DFT results

perturbation theory (r2SCAN) run on orthorhombic MgZn2Se3 (magnesium zinc selenide) (Cmc2_1, #36), temperature: 900, bands: hse06, carriers: electrons, doping: 19 finished: electronic permittivity, as AMSET was given it = 5.5